Computed values

HSE06-D3(BJ)//r²SCAN+rVV10 with a ωB97M-V cluster correction run on Ge(111) surface with each topmost Ge atom bonded to one H atom, etch step (*Ge)2Ge(OH)2 + HF(g) → (*Ge)GeF(OH)2 + *GeH (HF breaking the Ge-Ge back bond; once the site has reacted with 1 H2O), 1.25 nm² cell (remark: r2SCAN+rVV10 missed its lab check on barriers; a higher saddle may lie on the way) finished: barrier height ΔE‡ above the adsorbed pre-reaction complex = 1.99 eV, TS energy relative to isolated reactants = 1.43 eV, reverse barrier = 1.57 eV
rev-vdW-DF2//r²SCAN+rVV10 run on amorphous SiO2 with 4.1 OH per nm², reaction O-H* + O-SiF3* → (O)2SiF2* + HF (later ligand exchange; following O-H* + SiF4 → O-SiF3* + HF; the grafted Si is bonded to one O of the surface), 1.45 nm² cell (remark: r2SCAN+rVV10 missed its lab check on barriers; a higher saddle may lie on the way; one patch of a glass that a learned potential made) finished: ΔE‡ = 0.87 eV, reverse activation energy from the adsorbed products = 0.46 eV
ωB97M-V//r²SCAN+rVV10 run on H-covered 2×2 GaP(001) surface, reaction Mg(C5H5)2(g) + H* → MgC5H5* + C5H6(g) (exchange with a surface group; the molecule's C atom bonds to the surface group's H atom, and the rest of the molecule stays on the surface) at a surface P atom, one H on each dimer, 1.18 nm² cell (remark: not checked against measurements) finished: ΔE‡ (from the adsorbed state) = 1.10 eV, ETS relative to separated reactants = 0.24 eV, reverse activation energy from the adsorbed products = 0.40 eV, energetic span of the reaction path, desorption included (largest rise from any state to a later one) = 1.10 eV
r²SCAN+rVV10 run on otherwise clean GaN(10-10), with one Mg atom in the nearest like top site that isn't bonded to the site, reaction CH3* + H* → CH4(g) (recombinative desorption) at two bonded surface atoms (Ga-CH3 and N-H), 1.32 nm² cell (remark: this method missed its lab check on barriers) finished: ΔE‡ = 2.27 eV, reverse activation energy from the adsorbed products = 1.04 eV
HSE06-D3(BJ)//r²SCAN+rVV10 run on LiF (100), ligand transfer F* + GaCl3 → Cl* + GaFCl2, which hands Cl to a top Li atom (originally bonded to 5 F), 1.18 nm² cell (remark: r2SCAN+rVV10 missed its lab check on barriers; no saddle was found; the product has a lower form) finished: barrier height measured from the adsorbed state = 3.75 eV
RPBE//r²SCAN+rVV10 run on chlorine-passivated Si0.5Ge0.5(100)-2×1 surface with a single Cl bonded to every dimer atom, etch step (*Ge)GeCl3 + *Si-Cl → *Ge-*Si + GeCl4(g), where the two that stay were already bonded before the step (GeCl4 leaving, with a neighbour's Cl; once the site has reacted with 2 HCl), at the Ge that starts bonded to Cl at 2.15, Cl at 2.15, Cl at 2.16 and Ge at 2.49 Å, whose 2.49 Å bond breaks, 1.22 nm² cell (remark: r2SCAN+rVV10 missed its lab check on barriers; includes the strain of a crowded layer; one random arrangement of the alloy) finished: E_act = 0.46 eV
HSE06-D3(BJ)//r²SCAN+rVV10 run on YF3 (010), ligand transfer F* + Sn(acac)2 → acac* + SnF(acac), which hands acac to a top Y atom (originally bonded to 8 F), 1.66 nm² cell (remark: r2SCAN+rVV10 missed its lab check on barriers; a lower path may exist) finished: ETS − E_intermediate = 0.43 eV, transition state energy with respect to the separated reactants = -1.02 eV, reverse activation energy from the adsorbed products = 0.49 eV
r²SCAN+rVV10 run on Si4O5N2 in the amorphous state, reaction Si-N + H2 → Si-H + H-N of one molecule with one Si-N bond, at the bond with the lowest transition state found (remark: barely checked against measurements; a learned potential made the glass; probably about 0.2 eV too low, to judge by coupled cluster on molecules) finished: barrier to reaction from the molecule's energetically most favourable state beside the bond = 0.92 eV
HSE06-D3(BJ)//r²SCAN+rVV10 run on amorphous Ta2O5 slab terminated with OH at an areal density of 4.7 nm⁻², etch step *Ta + *OH + HF(g) + H2O(g) → *Ta-F + H2O(g) + H2O(g) (HF turning OH into H2O, with H2O as the proton's relay), at a site with one Ta that starts bonded to O at 1.88, O at 1.89, O at 1.90, O at 1.91 and O at 2.05 Å, 1.27 nm² cell (remark: not checked against measurements; one patch of a glass that a learned potential made; the saddle may be that of another motion; the surface is metastable, as it has a lower form) finished: barrier height ΔE‡ above the adsorbed pre-reaction complex = 0.44 eV, TS energy relative to isolated reactants = -1.00 eV, reverse activation energy relative to the adsorbed products = 0.81 eV
RPBE//r²SCAN+rVV10 run on LaF3 (0001), ligand transfer F* + BBr3 → Br* + BFBr2, which hands Br to a top La atom (originally bonded to 9 F), 1.33 nm² cell (remark: r2SCAN+rVV10 missed its lab check on barriers; a lower path may exist) finished: barrier height measured from the adsorbed state = 0.32 eV, transition state energy with respect to the separated reactants = 0.24 eV, reverse activation energy from the adsorbed products = 0.92 eV
RPBE//r²SCAN+rVV10 run on otherwise clean GaN(10-10), reaction B(C2H5)3(g) + NH2* → NH(B(C2H5)2)* + C2H6(g) (exchange with a surface group; the two bonds swap partners) at a surface Ga atom, a neighbouring N bears H, 1.32 nm² cell (remark: not checked against measurements) finished: Ea (relative to an intermediate) = 1.17 eV, ETS relative to separated reactants = 0.62 eV, reverse activation energy from the adsorbed products = 1.36 eV
rev-vdW-DF2//r²SCAN+rVV10 run on hydroxylated wurtzite ZnO(0001) with 5.6 bridging OH/nm², reaction O-SnMe(NMe2)2* + H2O → O-SnMe(NMe2)(OH)* + HNMe2 (co-reactant's ligand exchange; following O-H* + SnMe(NMe2)3 → O-SnMe(NMe2)2* + HNMe2; the grafted Sn is bonded to one O and one OH of the surface), 1.08 nm² cell (remark: r2SCAN+rVV10 missed its lab check on barriers; a barrierless path may exist; a higher saddle may lie on the way; the polar slab has an unscreened field; the reference surface relaxed to a lower form; the surface rearranged as it relaxed) finished: Ea (relative to an intermediate) = 1.32 eV, ETS relative to separated reactants = -0.46 eV, reverse barrier from an intermediate = 0.84 eV
rev-vdW-DF2//r²SCAN+rVV10 run on otherwise uncovered (110) surface of GaSb, reaction PH2* → PH* + H* (decomposition of an adsorbed fragment; the group's H moves to a surface Sb atom that is three or more bonds from its site, and its P atom bonds to a surface Ga atom that is two bonds from its site) at two bonded surface atoms (Ga-PH2 and Sb-H), 1.58 nm² cell (remark: r2SCAN+rVV10 missed its lab check on barriers; the surface rearranged as it relaxed) finished: ΔE‡ = 1.56 eV, reverse barrier = 0.17 eV
RPBE//r²SCAN+rVV10 run on β-Si3N4(0001) with 6.0 NH2 and 6.0 NH per nm², reaction N-SiMe(NMe2)2* + NH3 → N-SiMe(NH2)(NMe2)* + HNMe2 (co-reactant's ligand exchange; following N-H* + SiMe(NMe2)3 → N-SiMe(NMe2)2* + HNMe2; the grafted Si is bonded to one NH of the surface), 1.50 nm² cell (remark: r2SCAN+rVV10 missed its lab check on barriers) finished: intrinsic activation energy (adsorbed state to transition state) = 1.74 eV, TS energy relative to isolated reactants = 1.72 eV, reverse activation energy relative to the adsorbed products = 2.06 eV
ωB97M-V//r²SCAN+rVV10 run on monoclinic HfO2(-111) with hydroxyl coverages of 2.3 OH/nm² (terminal) and 2.3 OH/nm² (bridging), reaction O-Ta(NtBu)(NEt2)2* + H2O → O-Ta(NtBu)(NEt2)(OH)* + HNEt2 (co-reactant's ligand exchange; following O-H* + Ta(NtBu)(NEt2)3 → O-Ta(NtBu)(NEt2)2* + HNEt2; the grafted Ta is bonded to two O of the surface), 1.31 nm² cell (remark: r2SCAN+rVV10 missed its lab check on barriers; a higher saddle may lie on the way; the barrier may be largely the molecule's release from another site) finished: ΔE‡ (from the adsorbed state) = 1.25 eV, ETS relative to separated reactants = -0.01 eV, reverse barrier from an intermediate = 1.22 eV
ωB97M-V//r²SCAN+rVV10 run on mono-H-terminated Si(100)-(2×1) (one H bonded to each dimer atom), etch step (*Si)2(*SiH)SiH + H2O(g) + H2O(g) → (*Si)2SiH(OH) + *SiH2 + H2O(g) (H2O breaking the Si-Si dimer bond, with a second H2O as the proton's relay), 1.18 nm² cell (remark: r2SCAN+rVV10 missed its lab check on barriers) finished: barrier height measured from the adsorbed state = 1.41 eV, effective barrier including desorption, defined as the largest rise from any state to a later state = 1.41 eV
rev-vdW-DF2//r²SCAN+rVV10 run on fluorinated (110) face of rutile-phase SnO2 carrying 9.3 fluorine atoms per square nanometer, ligand transfer F* + HBr → Br* + HF, which hands Br to a top Sn atom (originally bonded to 5 O and 1 F), 1.29 nm² cell (remark: r2SCAN+rVV10 missed its lab check on barriers; sensitive to the slab's thickness) finished: barrier height measured from the adsorbed state = 0.83 eV, transition state energy with respect to the separated reactants = 0.50 eV, reverse activation energy from the adsorbed products = 1.18 eV
RPBE//r²SCAN+rVV10 run on NiAl(110) with 4.3 Br per nm² on its terrace, etch step *NiBr + *Br → NiBr2(g) (the Ni is an adatom, and takes Br from the terrace), 0.92 nm² cell (remark: not checked against measurements; a structure isn't fully relaxed) finished: kinetic barrier = 0.13 eV, reverse activation energy from the adsorbed products = 0.14 eV
RPBE//r²SCAN+rVV10 run on otherwise H-passivated Ge(001)-2×1 surface, reaction B2H6(g) → BH3* + BH3(g) (dissociative adsorption; one BH3 stays on the Ge atom) at the two atoms of one dimer (bare Ge and bare P), 2.56 nm² cell (remark: r2SCAN+rVV10 missed its lab check on barriers; a lower path may exist; no saddle was found) finished: ΔE‡ (from the adsorbed state) = 1.20 eV
r²SCAN on r²SCAN+rVV10 geometries run on HfSiO4 in the amorphous state, reaction Si-O + H2S → Si-SH + H-O of one molecule with one Si-O bond, at one 1.63 Å bond picked for a low transition state, with the attacked Si bonded to 4 O, and the leaving O to 1 Si and 1 Hf at an angle of 121° to the bond (remark: barely checked against measurements; a learned potential made the glass; other bonds change too; probably about 0.2 eV too low, to judge by coupled cluster on molecules; the search is unsure in glasses with a metal; the highest of 2 saddles; includes the molecule's move from another atom, where it may react more easily) finished: barrier to reaction from the molecule's energetically most favourable state beside the bond = 1.61 eV
r²SCAN+rVV10 run on 3C-SiC(001)-2×1 with the rest of the surface covered by H, reaction Cl* + H* → HCl(g) (recombinative desorption) at the two atoms of one dimer (Si-Cl and Si-H), 1.52 nm² cell (remark: this method missed its lab check on barriers; no saddle was found) finished: ΔE‡ = 3.99 eV
rev-vdW-DF2//r²SCAN+rVV10 run on hydroxylated α-phase Al2O3(0001) at 15.3 bridging OH per nm², reaction O-H* + LaCp3 → O-La(C5H5)2* + CpH (first ligand exchange), 1.37 nm² cell (remark: r2SCAN+rVV10 missed its lab check on barriers) finished: intrinsic activation energy (adsorbed state to transition state) = 1.33 eV, TS energy relative to isolated reactants = 0.04 eV, reverse activation energy relative to the adsorbed products = 1.02 eV, overall barrier for reaction and desorption, taken as the largest uphill energy difference from any earlier to any later state = 1.33 eV
RPBE//r²SCAN+rVV10 run on bare GaAs(110), etch step SOCl2(g) → Cl (on 1 Ga) + SOCl (on 1 As) (SOCl2 breaking its S-Cl bond), 1.35 nm² cell (remark: not checked against measurements; a lower path may exist) finished: barrier height ΔE‡ above the adsorbed pre-reaction complex = 0.14 eV, TS energy relative to isolated reactants = 0.32 eV, reverse barrier = 0.95 eV, overall reaction barrier, taken as the greatest climb from any state to one after it = 0.32 eV
rev-vdW-DF2 on r²SCAN+rVV10 geometries run on CaMgSi2O6 in the amorphous state, reaction Ca-O + H2 → Ca-H + H-O of one molecule with one Ca-O bond, at one 2.33 Å bond picked as typical, with the attacked Ca bonded to 8 O, and the leaving O to 1 Si, 1 Mg and 2 Ca at angles of 84°, 91° and 140° to the bond (remark: barely checked against measurements; a learned potential made the glass; other bonds change too; probably about 0.2 eV too low, to judge by coupled cluster on molecules; the search is unsure in glasses with a metal; includes the molecule's move from another atom, where it may react more easily) finished: barrier to reaction from the molecule's energetically most favourable state beside the bond = 1.44 eV
RPBE//r²SCAN+rVV10 run on adsorbate-free bixbyite In2O3(111), etch step (*Cl)2(*O)2(*OH)InCl → the surface without it + InCl3(g) (InCl3 leaving; once the site has reacted with 3 HCl), 1.78 nm² cell (remark: not checked against measurements; a higher saddle may lie on the way; it's only for a move to another site; other bonds change too; the saddle covers only part of the step; the saddle may be that of another motion) finished: E_act = 0.41 eV, reverse activation energy relative to the adsorbed products = 1.29 eV, overall reaction barrier, taken as the greatest climb from any state to a later one on the energy profile including desorption = 1.26 eV
ωB97M-V//r²SCAN+rVV10 run on HfF4(100), ligand transfer F* + BF2Cl → Cl* + BF3, which hands Cl to a top Hf atom (originally bonded to 6 F), 1.52 nm² cell (remark: r2SCAN+rVV10 missed its lab check on barriers) finished: barrier height measured from the adsorbed state = 0.15 eV, transition state energy with respect to the separated reactants = -0.69 eV, reverse activation energy from the adsorbed products = 0.03 eV
HSE06-D3(BJ)//r²SCAN+rVV10 run on H-covered AlN(000-1), reaction AlCH3(g) + H* → AlH(CH3)* (insertion in a surface bond) at a surface N atom, H on three top atoms in four, 1.00 nm² cell (remark: not checked against measurements) finished: intrinsic activation energy (adsorbed state to transition state) = 0.94 eV, TS energy relative to isolated reactants = -0.82 eV, reverse barrier = 2.19 eV
rev-vdW-DF2 on r²SCAN+rVV10 geometries run on H12Si108 model of a-Si:H with 10% H, reaction Si-H + H2S → Si-SH + H2 of one molecule with one Si-H bond, at one 1.49 Å bond picked as typical, with the attacked Si bonded to 1 H and 3 Si, and the leaving H to 1 Si (remark: barely checked against measurements; a learned potential made the glass; other bonds change too; probably about 0.2 eV too low, to judge by coupled cluster on molecules; includes the molecule's move from another atom, where it may react more easily) finished: barrier to reaction from the molecule's energetically most favourable state beside the bond = 0.43 eV
rev-vdW-DF2//r²SCAN+rVV10 run on clean RuAl(110), etch step CH3Cl(g) → CH3 (on 1 Al and 2 Ru) + Cl (on 2 Ru) (CH3Cl breaking its C-Cl bond), 1.00 nm² cell (remark: not checked against measurements; its electronic state is in doubt; r2SCAN+rVV10's magnetism here may be an artefact) finished: barrier height measured from the adsorbed state = 0.73 eV, transition state energy with respect to the separated reactants = 0.05 eV, reverse barrier = 2.18 eV
HSE06-D3(BJ)//r²SCAN+rVV10 run on bare Ge(001)-2×1 surface, reaction SbH3(g) → SbH2* + H* (dissociative adsorption; SbH2 goes to the Ge atom and H to the Sn atom) at the two atoms of one dimer (bare Ge and bare Sn), 2.56 nm² cell (remark: r2SCAN+rVV10 missed its lab check on barriers; a barrierless path may exist; a lower path may exist) finished: ΔE‡ (from the adsorbed state) = 0.88 eV, ETS relative to separated reactants = -0.18 eV, reverse barrier = 1.57 eV
ωB97M-V//r²SCAN+rVV10 run on ZrF4 (amorphous), ligand transfer F* + SiCl2(CH3)2 → Cl* + SiFCl(CH3)2, which hands Cl to a top Zr atom (originally bonded to 6 F), 1.39 nm² cell (remark: r2SCAN+rVV10 missed its lab check on barriers; one site of one small amorphous model) finished: barrier height measured from the adsorbed state = 0.71 eV, transition state energy with respect to the separated reactants = 0.12 eV, reverse activation energy from the adsorbed products = 1.00 eV, effective barrier including desorption, defined as the largest rise from any state to a later state = 0.71 eV
r²SCAN+rVV10 run on pristine Cu(111) surface, reaction BH3 → BH2* + H* (dissociative adsorption), 0.88 nm² cell (remark: this method missed its lab check on barriers) finished: ΔE‡ (from the adsorbed state) = 0.59 eV, ETS relative to separated reactants = -1.11 eV, reverse barrier = 0.15 eV